First-principles data

Sn-for-Zn substitution at the (21-30) 180° domain wall of wurtzite-structure ZnO, IDB* inversion domain boundary, kinks every 2½ unit cells, wall step by motion of these kinks, defect charge +2, 1 defect per 89 Å² of wall | LDA on r²SCAN+rVV10 geometries (remark: not checked against measurements; uncorrected for its images' field, which can attract the wall) | E_b (wall step through the defect, easier direction) 0.149 eV | energy barrier for the domain wall to step through the defect in the harder direction 0.152 eV | overall migration barrier of the domain wall past the defect in the easier direction 0.834 eV | E_a for domain-wall motion past the defect (overall, hard direction) 0.837 eV
Ta substituting for Hf at the 180° domain wall on (100) in ferroelectric orthorhombic (Pca2_1) HfO2, tetragonal mode flipped across the wall, polar layers aligned, charge state +1, fractional position (0, 0, 0) in the non-polar parent cell, 1 defect per 51 Å² of wall, O passing through the cation plane as the wall moves | LDA on r²SCAN+rVV10 geometries (remark: not checked against measurements; a well on the path isn't counted; uncorrected for its images' field, which can attract the wall) | E_b (wall step through the defect, easier direction) 0.148 eV | energy barrier for the domain wall to step through the defect in the harder direction 0.232 eV | overall migration barrier of the domain wall past the defect in the easier direction 0.198 eV | E_a for domain-wall motion past the defect (overall, hard direction) 0.232 eV